Calculated properties

amorphous InGaZnO4, In atom (bonded to 6 O; 3.82 Å from the defect) at an O vacancy holding two H (charge 0; as two H on metals; the missing O was bonded to 1 In, 1 Ga and 1 Zn; nearest metals Ga at 1.9 Å, Zn at 2.3 Å, In at 2.5 Å, Ga at 2.8 Å and Ga at 3.1 Å) | r²SCAN (remark: not checked against measurements; a learned potential made the glass; includes a lasting rearrangement of the glass; with the core hole its sign may differ) | In 1s binding energy shift in the initial-state approximation, relative to the In mean in the pristine film: -0.11 eV | In 1s BE shift (initial state only, same atom, defective minus pristine): -0.02 eV